First-principles data

Al6PAs5 (space group C2) by TASK -> orientationally averaged effective hole mass (harmonic average) 0.320 m_e
CoNi6Ge4 (space group P3m1), neutral Ge vacancy (next to 10 Ni), 33-atom cell by r2SCAN+rVV10 -> D(E) averaged from about 0.4 eV below to about 0.4 eV above E_F 0.702 states/eV per atom
Cu3P (space group P63cm), As substituting for P, 1 in 6 by DFT-PBEsol -> D(E) averaged from about 0.4 eV below to about 0.4 eV above E_F 0.174 states/eV per atom
ordered Cs0.5Rb0.25K0.25CdP (space group C2/m) by N12-SX -> computed electronic band gap 1.06 eV